Computed values

Task: estimate the r2SCAN+rVV10 result for NaMo2(PO4)3 (R-3c).
Answer: modulus of elasticity in shear 50 GPa and Young's modulus E 132 GPa

Q: What does r²SCAN give for Nb2O5 (Pmmn)?
A: The formation energy per atom is -2.88 eV atom⁻¹.
As measured, Nb2O5 (phase not stated) has a formation enthalpy of -1940 kJ/mol (298 K).

Task: estimate the r²SCAN result for CsRh₈Al₆Te₂ (P4/mmm).
Answer: modulus of elasticity in shear 55 GPa and Young's modulus E 134 GPa

Q: What does r2SCAN+rVV10 give for Zn₃As₂S₂ (C222)?
A: The formation energy per atom is -0.56 eV atom⁻¹.

Q: What does r²SCAN give for CsZr₁₂Si₁₂Te₇Se₅I (Amm2)?
A: The magnetization M is 0.00 μB per atom.

Q: What does r²SCAN give for CdSe₃I₂ (P1̄)?
A: The mean atomic volume is 36.4 Å^3/atom.

Task: estimate the r2SCAN+U result for NiMo₂O₇ (P2₁2₁2).
Answer: magnetization M 0.00 μB per atom

Q: What does r2SCANh give for Li₂FeAlO₄ (C222₁)?
A: The mean atomic volume is 10.9 Å^3/atom.